Task: estimate the PET-OMat-S (machine-learned potential) result for NaTlZn2P2 in No. 164.
Answer: min. optical phonon freq. at Γ (imag. as negative) 39.74 cm⁻¹

Q: What does PET-OMAD-S (machine-learned potential) give for La2OsRhSi4 in No. 38?
A: The min. optical phonon freq. at Γ (imag. as negative) is 96.35 cm⁻¹.

Task: estimate the PET-MAD-S 1.6 (machine-learned potential) result for Mg3Hg2S3Te2 in No. 119.
Answer: min. optical phonon freq. at Γ (imag. as negative) 28.89 cm⁻¹

Task: estimate the SevenNet-0 (machine-learned potential) result for LaNi3PtIn6 in No. 38.
Answer: min. optical phonon freq. at Γ (imag. as negative) 43.26 cm⁻¹

Q: What does BEEF-vdW give for NbTiN in No. 129?
A: The min. optical phonon freq. at Γ (imag. as negative) is 125.6 cm⁻¹.

Task: estimate the DFT-HSE06 result for NiMoSb2 in No. 194.
Answer: min. optical phonon freq. at Γ (imag. as negative) 88.70 cm⁻¹

Q: What does PET-OMAD-S (machine-learned potential) give for Cd3Zn5S4Se4 in No. 156?
A: The min. optical phonon freq. at Γ (imag. as negative) is 20.65 cm⁻¹.

Q: What does SevenNet-0 (machine-learned potential) give for CaAuF5 in No. 2?
A: The min. optical phonon freq. at Γ (imag. as negative) is 71.77 cm⁻¹.

Q: What does r2SCAN+D3(BJ) give for C8H18N2O4 in C2/m (at 1 GPa)?
A: The min. optical phonon freq. at Γ (imag. as negative) is -82.33 cm⁻¹.

Task: estimate the MACE-MPA-0 (machine-learned potential) result for CaGeAs2 in I-42d.
Answer: min. optical phonon freq. at Γ (imag. as negative) 65.04 cm⁻¹

Q: What does DFT-r2SCAN give for SrCa2PbTe4 in No. 10?
A: The min. optical phonon freq. at Γ (imag. as negative) is 39.46 cm⁻¹.

Q: What does rigid-ion Morse (force field) give for phenacite-type Zn2GeO4 ([0001] axis strained uniaxially by -1%)?
A: The min. optical phonon freq. at Γ (imag. as negative) is 70.47 cm⁻¹.

Q: What does DFT-PBEsol give for RbCuGeF6 in No. 149?
A: The min. optical phonon freq. at Γ (imag. as negative) is -47.09 cm⁻¹.

Task: estimate the DFT (LDA) result for PuIr3B2 in No. 191.
Answer: min. optical phonon freq. at Γ (imag. as negative) 86.78 cm⁻¹

Task: estimate the PET-OMAD-S (machine-learned potential) result for NaInGa4Se8 in No. 111.
Answer: min. optical phonon freq. at Γ (imag. as negative) -49.35 cm⁻¹

Task: estimate the PET-OMat-S+D3(BJ) (machine-learned potential) result for As2S2Se in R-3m.
Answer: min. optical phonon freq. at Γ (imag. as negative) -44.02 cm⁻¹

Q: What does rVV10 give for C4H10N2O4 in P212121 (at 2 GPa)?
A: The min. optical phonon freq. at Γ (imag. as negative) is 53.93 cm⁻¹.

Task: estimate the PET-OMat-S (machine-learned potential) result for ordered In0.8Al0.2P in No. 119.
Answer: min. optical phonon freq. at Γ (imag. as negative) 54.65 cm⁻¹

Task: estimate the SevenNet-l3i5 (machine-learned potential) result for Sn2Ge5Se3Te4 in No. 8.
Answer: min. optical phonon freq. at Γ (imag. as negative) 16.84 cm⁻¹

Q: What does PET-MAD-S 1.6 (machine-learned potential) give for Ag3TlGa2Se6 in No. 82?
A: The min. optical phonon freq. at Γ (imag. as negative) is 25.95 cm⁻¹.

Task: estimate the MACE-MPA-0+D3(BJ) (machine-learned potential) result for naphthalene (C10H8) (pressurized to 1.5 GPa) (remark: doubtful: it relaxed to a cell whose proportions differ from the given one's by over 8%).
Answer: min. optical phonon freq. at Γ (imag. as negative) 57.15 cm⁻¹

Task: estimate the MACE-MPA-0 (machine-learned potential) result for FeAg12In3 in P4/mmm.
Answer: min. optical phonon freq. at Γ (imag. as negative) 34.66 cm⁻¹

Q: What does Stillinger-Weber (force field) give for ZnHg4S4Se in No. 1?
A: The min. optical phonon freq. at Γ (imag. as negative) is 70.67 cm⁻¹.

Q: What does MACE-MPA-0 (machine-learned potential) give for NbRuIr2 in No. 123?
A: The min. optical phonon freq. at Γ (imag. as negative) is 120.7 cm⁻¹.

Task: estimate the PET-OMat-S (machine-learned potential) result for Ru2CoAl in No. 123.
Answer: min. optical phonon freq. at Γ (imag. as negative) 76.49 cm⁻¹

Task: estimate the rVV10 result for C9H8BrNO in No. 2 (pressurized to 2 GPa).
Answer: min. optical phonon freq. at Γ (imag. as negative) 61.39 cm⁻¹

Task: estimate the DFT-HSE06 result for HgMoIr2 in No. 123.
Answer: min. optical phonon freq. at Γ (imag. as negative) 69.67 cm⁻¹

Task: estimate the SevenNet-l3i5 (machine-learned potential) result for InGa6Sb3As4 in R3m.
Answer: min. optical phonon freq. at Γ (imag. as negative) 23.15 cm⁻¹

Task: estimate the rVV10 result for W3VS6Se2 in No. 156.
Answer: min. optical phonon freq. at Γ (imag. as negative) 15.97 cm⁻¹

Q: What does rVV10 give for WZrSTe3 in No. 156?
A: The min. optical phonon freq. at Γ (imag. as negative) is 23.88 cm⁻¹.

Task: estimate the PET-OMAD-S (machine-learned potential) result for ScCuSSe in No. 12.
Answer: min. optical phonon freq. at Γ (imag. as negative) 82.90 cm⁻¹

Task: estimate the DFT-PBEsol result for Ca2Ni2Cu in Immm.
Answer: min. optical phonon freq. at Γ (imag. as negative) 116.9 cm⁻¹